When 2 H added to a Ga vacancy near the interface of a-SiO2 deposited on a-InGaZnO4 (2.6 Å deep in a-InGaZnO4, measured from interface 1) is calculated with TASK (remark: one site in one model; shallow levels aren't counted; includes a wider rearrangement of the stack), the most stable defect charge state with the Fermi energy at the amorphous InGaZnO4 valence-band edge is 1 e and the stable charge state with the Fermi level at the conduction band minimum of a-InGaZnO4 is -1 e.
We ran TASK on C on O's site with added F near the interface of amorphous Al2O3 on amorphous InGaZnO4 (2.8 Å into the amorphous InGaZnO4 from interface 1) (remark: one site in one model; shallow levels aren't counted; includes a wider rearrangement of the stack) and found that its most stable defect charge state with the Fermi energy at the amorphous InGaZnO4 valence-band edge is 4 e and its stable charge state with the Fermi level at the conduction band minimum of a-InGaZnO4 is 3 e.